First-principles data

When an O atom (bonded to 1 Ga and 3 Zn; 3.16 Å from the defect) at an O vacancy (charge 0; the missing O was bonded to 2 Ga and 1 Zn; nearest metals Ga at 1.6 Å, Zn at 1.7 Å, Ga at 2.8 Å, Zn at 3.0 Å and Ga at 3.2 Å) in non-crystalline Ga-Zn oxide of metal composition Ga:Zn = 1:1 is calculated with DFT (r2SCAN) (remark: not checked against measurements; a learned potential made the glass; with the core hole its sign may differ), the O 1s binding energy shift without final-state effects, relative to the O average in the defect-free film is -0.53 eV and the initial-state oxygen 1s core-electron binding energy minus that of the same atom without the defect is -0.25 eV.

We ran DFT (r2SCAN) on an O atom (bonded to 3 Ga; 3.46 Å from the defect) at interstitial H (charge +1; as a hydroxyl; nearest metals Ga at 2.4 Å, Ga at 2.5 Å, Ga at 3.0 Å, Ga at 3.1 Å and Ga at 3.2 Å) in glassy Ga2O3 (remark: not checked against measurements; a learned potential made the glass; without the cell's charged background, about 0.2 eV higher per unit of positive charge; with the core hole its sign may differ) and found that its O 1s binding energy shift without final-state effects, relative to the O average in the defect-free film is -0.11 eV and its initial-state oxygen 1s core-electron binding energy minus that of the same atom without the defect is 0.11 eV.

We ran DFT (r2SCAN) on an O atom (bonded to 2 Ga and 1 Zn; 2.83 Å from the defect) at interstitial H (charge -1; as H on metal; nearest metals Ga at 1.6 Å, Ga at 2.5 Å, Ga at 2.9 Å, Ga at 3.0 Å and Ga at 3.2 Å) in non-crystalline Ga-Zn oxide of metal composition Ga:Zn = 2:1 (remark: not checked against measurements; a learned potential made the glass; usually not the lowest form at this charge; without the cell's charged background, about 0.2 eV higher per unit of positive charge; with the core hole its sign may differ) and found that its O 1s binding energy shift without final-state effects, relative to the O average in the defect-free film is -0.32 eV and its initial-state oxygen 1s core-electron binding energy minus that of the same atom without the defect is -0.02 eV.

When an O atom (bonded to 1 In and 3 Zn; 3.43 Å from the defect) at an O vacancy (charge 0; the missing O was bonded to 1 In, 1 Ga and 2 Zn; nearest metals In at 1.6 Å, Ga at 1.9 Å, Zn at 2.1 Å, Zn at 2.1 Å and Zn at 3.5 Å) in amorphous 1:3:6 indium-gallium-zinc oxide is calculated with DFT (r2SCAN) (remark: not checked against measurements; a learned potential made the glass; with the core hole its sign may differ), the O 1s binding energy shift without final-state effects, relative to the O average in the defect-free film is -0.03 eV and the initial-state oxygen 1s core-electron binding energy minus that of the same atom without the defect is -0.18 eV.

We ran DFT (r2SCAN) on an O atom (bonded to 4 In; 3.46 Å from the defect) at interstitial H (charge -1; as a hydroxyl; nearest metals Zn at 2.4 Å, In at 2.5 Å, Zn at 2.7 Å, In at 2.8 Å and In at 3.0 Å) in amorphous 4:1:1 indium-gallium-zinc oxide (remark: not checked against measurements; a learned potential made the glass; it may ionize in a larger cell; metals trap two of the electrons, and in HSE06 such forms are almost never as stable as charge +1; without the cell's charged background, about 0.2 eV higher per unit of positive charge; with the core hole its sign may differ) and found that its O 1s binding energy shift without final-state effects, relative to the O average in the defect-free film is -0.24 eV and its initial-state oxygen 1s core-electron binding energy minus that of the same atom without the defect is 0.01 eV.

We ran DFT (r2SCAN) on an O atom (bonded to 2 In and 2 Zn; to 1 In and 2 Zn without the defect; 3.58 Å from the defect) at interstitial H (charge -1; as H on metal; nearest metals In at 1.9 Å, In at 1.9 Å, In at 3.2 Å, In at 3.2 Å and In at 3.5 Å) in non-crystalline In-Zn oxide of metal composition In:Zn = 5:1 (remark: not checked against measurements; a learned potential made the glass; usually not the lowest form at this charge; includes a lasting rearrangement of the glass; without the cell's charged background, about 0.2 eV higher per unit of positive charge; with the core hole its sign may differ) and found that its O 1s binding energy shift without final-state effects, relative to the O average in the defect-free film is 0.07 eV and its initial-state oxygen 1s core-electron binding energy minus that of the same atom without the defect is 0.31 eV.

When an O atom (bonded to 1 Ga and 3 Zn; 3.66 Å from the defect) at an O vacancy with one H 4.2 Å away (charge -1; as H on metal; the missing O was bonded to 2 In, 1 Ga and 1 Zn; the metals nearest to the vacant site are In at 1.6 Å, In at 2.0 Å, Zn at 2.2 Å, Ga at 3.3 Å and Ga at 3.4 Å) in amorphous InGaZnO4 is calculated with DFT (r2SCAN) (remark: not checked against measurements; a learned potential made the glass; metals trap two of the electrons, and in HSE06 such forms are almost never as stable as charge +1; without the cell's charged background, about 0.2 eV higher per unit of positive charge; with the core hole its sign may differ), the O 1s binding energy shift without final-state effects, relative to the O average in the defect-free film is 0.14 eV and the initial-state oxygen 1s core-electron binding energy minus that of the same atom without the defect is -0.32 eV.

When an O atom (bonded to 3 Ga; 2.86 Å from the defect) at an O vacancy with one H 2.2 Å away (charge -1; as H on metal; the missing O was bonded to 3 Ga; the metals nearest to the vacant site are Ga at 1.6 Å, Ga at 1.6 Å, Ga at 2.5 Å, Ga at 3.2 Å and Ga at 3.3 Å) in amorphous 1:3:2 indium-gallium-zinc oxide is calculated with DFT (r2SCAN) (remark: not checked against measurements; a learned potential made the glass; metals trap two of the electrons, and in HSE06 such forms are almost never as stable as charge +1; without the cell's charged background, about 0.2 eV higher per unit of positive charge; with the core hole its sign may differ), the O 1s binding energy shift without final-state effects, relative to the O average in the defect-free film is 0.26 eV and the initial-state oxygen 1s core-electron binding energy minus that of the same atom without the defect is -0.31 eV.